We ran HISS+SOC on phosphorus replacing carbon (P_C) (next to 6 Ta) in monoclinic Zr₂Ta₂MoC₅ (Cm) (1 in 15) and found that its N(E) within ~0.4 eV of E_F is 0.266 states/eV per atom.